Within HSE06@PBE, ordered In0.5Al0.5P0.5As0.5 (space group Pm) (+3% strain applied along the [010] axis) is found to have a calculated smallest direct gap of 1.623 eV.
europium(II) telluride (EuTe) (space group Fm-3m) was studied in DFT-r2SCAN, where its mean Fermi velocity equals 1.678 10⁵ m/s and its largest spin moment on one atom equals 6.552 μB. When it is measured, the ordered moment is 6.94 μB (NaCl type, for Eu, extrapolated to 0 K).
Within DFT-r2SCAN, Co2NiSi6 (space group Cmcm) is found to have a density of states within about 0.4 eV of the Fermi level of 0.243 states/eV per atom.
In4SbAs3 (space group P-43m) was studied in DFT-PBE (remark: doubtful), where its lowest optical phonon at the zone centre (negative if imaginary) equals 44.76 cm⁻¹.